Calculated properties

- calcium magnesium hydride (Ca4Mg3H14) in No. 189: r²SCAN ε∞ 4.02, ionic dielectric constant 9.01, refractive index n 2.01, birefringence 0.063, optical reflectivity at photon energies below Eg 0.112, electronic contribution to the polarizability 27.4 Å³ per formula unit